Crystal & Symmetry & Case & Functional & Remark & Result \\
\hline
tetragonal SrTiO3 & I4/mcm & Tc on Ti's site, charge -1, spin 1, about C2h symmetry & r2SCAN on HSE06 geometries & some of the distortion may be the host's own & net spin on all the O atoms 0.51 electrons; net spin on all the Sr atoms 0.00 electrons; net spin on all the Tc atoms 1.70 electrons; net spin on all the Ti atoms -0.20 electrons \\
ordered Hf$_{0.5}$Zr$_{0.5}$O$_{2}$ & Pc, No. 7 & F-on-O substitution paired with an Al-on-Zr substitution, polar orthorhombic phase, Hf and Zr in alternate (001) planes, charge -1, spin 1/2, on the O site with 1 Hf and 2 Zr at a mean 2.11 Å, about C1 symmetry, nucleus: Al with 5 O at 1.90 to 1.98 Å and 1 F at 1.93 Å, part of the defect, 3.95 Å from the atom with the most spin & PBEsol on HSE06 geometries & the isotropic part lacks core polarization & isotropic ²⁷Al hyperfine coupling a -0.28 MHz; axial ²⁷Al hyperfine coupling b (A∥ = a + 2b) -0.27 MHz \\
α-Al2O3 & R-3c & F on O's site next to interstitial H, net spin 0 μB at charge +2 and 1 μB at charge +1, in a metastable form at charge +2 & HSE06 hybrid DFT & one charge is never the lowest (negative U); the pair isn't bound at some charges; such energies were too low in their lab check & vertical photoionization energy (electron release from charge +1) 6.93 eV; vertical emission energy if radiative (hole capture at charge +1) 1.18 eV \\
(NH$_{2}$ + H)/AlN(10-10) at full coverage (one NH$_{2}$ atop each surface Al, one H atop each surface N) & - & band of the rock of NH2 bonded to Al (2 modes per cell) at the reacting site before the step N-H* + Hf(NEtMe)4 → N-Hf(NEtMe)3* + HNEtMe, in-plane cell area of 0.9 nm² & r2SCAN+rVV10 & less sure, as it couples to atoms that were held & share of the named motion in the band 68 % \\
the gas-phase dissociative ionization e⁻ + Mn(OH)(CO)3 → Mn(OH)(CO)2 + CO⁺ + 2 e⁻ & - & - & CCSD(T)//ωB97X-D3(BJ) & not checked against measurements; some of this molecule's thresholds have a large triples correction; a ground state's spin is unsure; spin-contaminated & thermochemical threshold energy at 0 K 15.70 eV \\
amorphous InGaZnO_x (In/Ga/Zn molar ratio 5/1/6) & - & O atom (bonded to 2 In and 2 Zn at 1.99 to 2.27 Å), pristine, quenched model 6 & LAK on r2SCAN geometries & such values missed their lab check; a learned potential made the glass & quadrupole coupling C_Q of ¹⁷O 4.12 MHz \\
a-GeS$_{2}$ & - & reaction Ge-S + H2S → Ge-SH + H-S of one molecule with one Ge-S bond, at the bond with the lowest TS energy found & r2SCAN+rVV10 & barely checked against measurements; a learned potential made the glass; probably about 0.2 eV too low, to judge by coupled cluster on molecules; the attacked bond doesn't fully break & activation barrier (from the molecule's lowest state beside the bond) 0.82 eV \\
perovskite KTaO$_{3}$ with 2 K replaced by Na in a supercell of 8 formula units & - & one SQS supercell relaxed to zero stress, P4/mmm symmetry, a$_{pc}$ ≤ b$_{pc}$ ≤ c$_{pc}$, monodomain, fixed-strain response at T = 0 K & DFT-LDA & the same calculation in r2SCAN+rVV10 missed its lab check; a very soft mode makes the permittivity uncertain along one axis; functionals disagree over twofold along one direction; the soft mode is very sensitive to the pseudopotentials & mean static permittivity 270; static permittivity along a 244; static permittivity along b 244; static permittivity along c 321 \\
wurtzite GaN & - & Os-on-Ga substitution, charge +2, spin 1/2, about Cs symmetry, nucleus: N with 1 Os at 1.96 Å and 3 Ga at 2.01 to 2.03 Å, 1.96 Å from the atom with the most spin & HSE06 hybrid DFT & - & isotropic ¹⁴N hyperfine coupling a 0.19 MHz; axial ¹⁴N hyperfine coupling b (A∥ = a + 2b) 3.64 MHz; quadrupole coupling eQVzz/h of ¹⁴N 1.69 MHz; field-gradient asymmetry η 0.76; net spin on the atom (in its Voronoi cell) 0.055 electrons; net s spin on the atom (in its PAW sphere) 0.001 electrons \\
α-cristobalite SiO2(101) with 4.9 single silanols per nm² & - & band of the O-H stretch of OH bonded to Si (one mode per cell) at the reacting site after the step O-H* + SiMe3(OEt) → O-SiMe2(OEt)* + CH4, 1.6 nm² cell & rev-vdW-DF2 & such values missed their lab check in r2SCAN+rVV10; the product may have lower forms & harmonic wavenumber 3651 cm-1 \\
a-Ti$_{48}$Si$_{12}$C$_{40}$ & - & quenched from the liquid, stationary atoms & r2SCAN + Kubo-Greenwood on PBEsol geometries & this method missed its lab check on glasses; some light atoms bonded to each other; a learned potential made the glass & residual resistivity 235 μΩ cm \\
clean Si(001)-(2×1) under −3.0% biaxial strain & - & neutral S atom on Si's site, A = 2.22 nm² per surface cell & r2SCAN+rVV10 & includes a rearrangement of the surface & mean length of the S atom's bonds to the host (in the fourth atomic layer (under a dimer row)) 2.18 Å \\
silyl-transfer reaction IrCl(CO)$_{3}$ + SiH$_{2}$Cl$_{2}$ → Ir(SiHCl$_{2}$)(CO)$_{3}$ + HCl in the gas phase & - & - & r2SCAN-D4//ωB97X-D3(BJ) & not checked against measurements & reaction enthalpy at 298 K 24.5 kJ/mol \\
aqueous Ti-O scission with H$_{2}$SO$_{4}$ as the etching species (Ti(OH)$_{3}$-OTi(OH)$_{3}$ cluster for TiO$_{2}$) & - & route starting with metal binding of the new group, in 1 M pre-associated etchant with 3 extra explicit solvent waters & r2SCAN-D4/SMD//B3LYP-D4 & this method missed its lab check; includes the metal's uptake of water; the metal may hold too few waters; forms with a further bridge, which can be much lower, were left out & Gibbs energy of the reactant complex relative to the separated reactants (25 °C) -36.1 kJ/mol; Gibbs energy of the first intermediate relative to the separated reactants (with the bond whole and a new group other than water on the metal, 25 °C) -50.3 kJ/mol; Gibbs energy of the second transition state relative to the separated reactants (H transfer, 25 °C) -34.9 kJ/mol; Gibbs energy of the second intermediate relative to the separated reactants (with the bond whole and a new group other than water on the metal, 25 °C) -35.3 kJ/mol; Gibbs energy of the third transition state relative to the separated reactants (Ti-O breaks, 25 °C) -13.8 kJ/mol; Gibbs energy of the product complex relative to the separated reactants (25 °C) -22.1 kJ/mol \\
C_O-H complex near the a-SiO$_{2}$/a-InGaZnO$_{4}$ interface & - & z = 4.0 Å into amorphous InGaZnO$_{4}$, with z = 0 at interface 1 & HSE06 hybrid DFT & one site in one model; the glass itself may hold the carrier; the passivant doesn't stay bonded at the defect; includes a wider rearrangement of the stack; an unsure charge correction; its depth differs with its charge; this method missed its lab check & transition level above valence band of amorphous InGaZnO4 (+7/+5) 2.50 eV \\
a free-standing (111) film of 6 cation layers cut from polar orthorhombic (Pca21) HfO2 & - & polar axis c, 1×2 cell, with 2 × (OH⁻ added on the positive face and H⁺ added on the negative face), doped with 1 Si for Hf per 90 Å² cell, dopants in the outermost cation layer at the polarization's positive face & PBEsol on r2SCAN+rVV10 geometries & not checked against measurements & solution energy (taking up α-cristobalite and giving off monoclinic HfO2) 0.406 eV per Si \\